First-principles data

* BaGeN2 (I-42d), (0 0 1) face: r²SCAN+rVV10 specific surface energy 1.37 J m-2
* Cu6Al19S32 (P-42m): r²SCAN elastic shear modulus 30 GPa, Young's modulus of elasticity 77 GPa